When Cu_Si in TiSi(210) (top surface layer, Si/Ti-terminated) (axes labelled so that b < c < a) is calculated with BEEF-vdW on rescaled rev-vdW-DF2 geometries (remark: the same calculation in rev-vdW-DF2 missed its lab check on pure metals), the E_f(Cu_Si) with respect to solid Cu and Si is 1.94 eV and the ΔE_seg (this site minus the equivalent site at 5.0 Å depth) is 0.54 eV.
When substitutional V on the W site in amorphous Ru46W28N26 (avg. over sites) is calculated with r2SCAN meta-GGA (remark: not checked against measurements; a learned potential made the glass; only 2 sites gave a value), the ΔE_sub, reference: bulk V, bulk W is -1.06 eV.
We ran PBEsol on r²SCAN geometries on substitutional V on the Ta site in amorphous Ni50Ta50 (avg. over sites) (remark: not checked against measurements; a learned potential made the glass; only 2 sites gave a value) and found that its ΔE_sub, reference: bulk V, bulk Ta is -0.04 eV.
When Al/Ir-terminated IrAl(110) with one Ir atom 4.4 Å below the surface replaced by Sc is calculated with BEEF-vdW on rescaled rev-vdW-DF2 geometries (remark: the same calculation in rev-vdW-DF2 missed its lab check on pure metals), the E_f(Sc_Ir) with respect to solid Sc and Ir is 1.37 eV.
When Ag in place of one Si atom 0.3 Å below the Si-terminated C49-TiSi2(021) surface (axes a < c < b) is calculated with rev-vdW-DF2 (remark: this method missed its lab check on pure metals; the real surface would probably be partly covered by its own adatoms), the E_f(Ag_Si) with respect to solid Ag and Si is 0.45 eV and the ΔE_seg (this site minus the equivalent site at 5.1 Å depth) is -0.86 eV.
When Hf_Al in RuAl(110) (top surface layer, Al/Ru-terminated) is calculated with rev-vdW-DF2 (remark: this method missed its lab check on pure metals), the E_f(Hf_Al) with respect to solid Hf and Al is -0.55 eV and the ΔE_seg (this site minus the equivalent site at 4.2 Å depth) is -0.13 eV.
We ran r²SCAN+rVV10 on rescaled rev-vdW-DF2 geometries on one Ta-for-Si substitution 5.3 Å deep in ZrSi2(021) with Si termination (axes c < a < b, Ta relaxes off the site) (remark: the same calculation in rev-vdW-DF2 missed its lab check on pure metals) and found that its E_f(Ta_Si) with respect to solid Ta and Si is 2.88 eV.
We ran PBEsol on r²SCAN geometries on substitutional V on the Ta site in amorphous Ta4N (avg. over sites) (remark: not checked against measurements; a learned potential made the glass) and found that its ΔE_sub, reference: bulk V, bulk Ta is -0.19 eV.
We ran r²SCAN+rVV10 on rescaled rev-vdW-DF2 geometries on Pt in place of one Si atom 4.5 Å below the Mo/Si-terminated tetragonal MoSi2(110) surface (remark: the same calculation in rev-vdW-DF2 missed its lab check on pure metals) and found that its E_f(Pt_Si) with respect to solid Pt and Si is 2.52 eV.
We ran RPBE on rescaled rev-vdW-DF2 geometries on a single H dopant replacing a host atom 4.5 Å under the Ti(0001) surface (H at the side of the vacancy, vacancy formation included) (remark: the same calculation in rev-vdW-DF2 missed its lab check on pure metals; magnetic, but relaxed without spin) and found that its substitutional energy of H in place of Ti (H from ½ H2 gas, Ti to bulk Ti) is 1.47 eV.
We ran r2SCAN meta-GGA on Ga on Ru's site in amorphous Ru50Ti50 (mean over sites) (remark: not checked against measurements; a learned potential made the glass) and found that its ΔE_sub, reference: bulk Ga, bulk Ru is -0.43 eV.
When substitutional I at a lattice site 3.4 Å below the ferromagnetic Ni(100) surface is calculated with RPBE on rescaled rev-vdW-DF2 geometries (remark: the same calculation in rev-vdW-DF2 missed its lab check on pure metals), the formation energy of substitutional I on the Ni site, with μ_I from gas-phase HI − ½ H2 and μ_Ni from ferromagnetic bulk Ni is 2.68 eV and the ΔE_seg (this site minus the equivalent site at 5.2 Å depth) is 0.01 eV.